{"formula": "Al7BN8", "sg": "Cm", "case": "Ba on B's site, an ordered alloy", "xc": "r²SCAN", "remark": "this charge state isn't settled", "closest barium–nitrogen distance, charge state +2 [angstrom]": 2.41, "distance of the Ba atom from the lattice site, charge +2 [angstrom]": 0.12, "closest barium–nitrogen distance, charge state 0 [angstrom]": 2.42, "distance of the Ba atom from the lattice site, charge 0 [angstrom]": 0.08, "closest barium–nitrogen distance, charge state -1 [angstrom]": 2.46, "distance of the Ba atom from the lattice site, charge -1 [angstrom]": 0.06}